Computed values

When Al2SiO5 (P-1) is measured, the formation enthalpy is -618.7 kcal/mol, or -3.354 eV/atom (kyanite, 298 K). At the r²SCAN level, kyanite (Al2SiO5) in P-1 shows a heat of formation of -3.21 eV per atom. At the r²SCAN+rVV10 level, AlGeTe in P3m1 shows a bulk modulus B of 32 GPa. At the GGA-PBEsol level, LiIrIn2 in Fm-3m shows a heat of formation of -0.33 eV per atom. At the r²SCAN level, Ag37Bi2 in P-3 shows a calculated energy gap of 0.00 eV. According to HSE, MgHg2CdS4 in I-42m has a calculated energy gap of 1.73 eV. According to HSE, Rb4NaVWO4F8 in Pmm2 has a calculated min. direct gap of 4.88 eV and a calculated band gap including spin-orbit coupling of 4.80 eV. According to r²SCAN, ordered Rh2Cd0.5Zn0.5Te in I4/mmm has a V/N of 20.1 Å³/atom. According to r²SCAN, Na3Ni2O6 in C2/m (remark: the magnetic order is undecided) has a largest site-resolved magnetic moment of 0.13 Bohr magnetons and a μ_0M_s of 0.10 T. According to r²SCAN, the (201) surface of Hf2TaSi2 in P4/mbm has an E_surf of 2.32 J/m2. According to TASK, ordered Hf0.5Zr0.5Ru2Si in P4/mmm has a calculated energy difference ΔEg between the smallest direct and fundamental band gaps in TASK of 0.00 eV. According to HSE, SrB5C2N2H3 in Pc has a magnetization M of 0.00 μB/atom. According to GGA-PBEsol, ScPd2 in P6222 has a ρ of 8.84 g/cm3, an E_compound − E_competing phases of 46 meV/atom and a density of states at the Fermi energy of 0.46 per eV per atom. According to r²SCAN+rVV10, KLa3Eu2 in P-3m1 has a V/N of 42.0 Å³/atom. At the r²SCAN+rVV10 level, Ca3In4O9 in C2/m shows a bulk modulus B of 150 GPa. According to r²SCAN, SnSeS in P3m1 has a bulk modulus B of 24 GPa. According to r²SCAN, Th2MnIr2 in Immm has a heat of formation of -0.79 eV per atom.